Task: estimate the rev-vdW-DF2 result for the bond scission of adsorbed HCOOH that gives CHOH* and O* on iridium (211) (remark: this method missed its lab check).
Answer: activation energy (E_a) relative to the adsorbed reactant state 0.64 eV and TS energy vs. gas-phase reactant -0.47 eV

Task: estimate the r2SCAN+rVV10//rev-vdW-DF2 result for Cl atom transfer from adsorbed SiClF3 to the Si-terminated (112) surface of tetragonal MoSi2, leaving SiF3* (remark: the same calculation in rev-vdW-DF2 missed its lab check).
Answer: activation energy (E_a) relative to the adsorbed reactant state 0.68 eV and TS energy vs. gas-phase reactant 0.37 eV

Task: estimate the r2SCAN+rVV10//rev-vdW-DF2 result for the reaction Mo((CH3)3CN)2(N(CH3)2)2* → Mo((CH3)3CN)(N(CH3)2)2* + (CH3)3CN* on Mo(110) precovered with 2.3 (CH3)3CN per nm² (1.75 nm² cell) (remark: the same calculation in rev-vdW-DF2 missed its lab check on clean surfaces' barriers).
Answer: activation energy (E_a) relative to the adsorbed reactant state 0.74 eV, TS energy vs. gas-phase reactant -1.44 eV and ΔE_TS relative to the clean surface (gas-phase reference for both) 3.37 eV

Task: estimate the optB88-vdW//rev-vdW-DF2 result for HCO* ⟶ CH* + O* at the Ni-terminated (100) facet of δ-phase Ni2Si (lattice constants b < a < c) (remark: the same calculation in rev-vdW-DF2 missed its lab check).
Answer: activation energy (E_a) relative to the adsorbed reactant state 1.07 eV

Q: What does r2SCAN+rVV10//rev-vdW-DF2 give for the elementary step Al(CH2CHCH2)Cl2* → Al(CH2CHCH2)Cl* + Cl* at the Al/Ir-terminated (110) surface of IrAl (remark: the same calculation in rev-vdW-DF2 missed its lab check)?
A: The activation energy (E_a) relative to the adsorbed reactant state is 0.28 eV and the TS energy vs. gas-phase reactant is -3.01 eV.

Task: estimate the optB88-vdW//rev-vdW-DF2 result for Sc(CH3CH(CH2)CH3)Br2(ad) → ScBr2(ad) + CH3CH(CH2)CH3(ad) on Al3Sc(111) (Al/Sc termination) (remark: the same calculation in rev-vdW-DF2 missed its lab check).
Answer: activation energy (E_a) relative to the adsorbed reactant state 0.42 eV

Q: What does RPBE//rev-vdW-DF2 give for the reaction dmap* → CH3N(CH3)CHCH(CH3)O* + H* on Ni/Si-terminated NiSi(111) (dmap: 1-dimethylamino-2-propoxide)?
A: The activation energy (E_a) relative to the adsorbed reactant state is 1.55 eV.

Task: estimate the RPBE//rev-vdW-DF2 result for the reaction Ru(EtCp)(dmpd)* → Ru(EtCp)* + dmpd* on Ru(0001) precovered with 0.6 (EtCp) per nm² (1.59 nm² cell, dmpd: 2,4-dimethylpentadienyl) (remark: only an estimate, as no saddle converged; the reactant is unbound in this method, so this means little).
Answer: activation energy (E_a) relative to the adsorbed reactant state 1.25 eV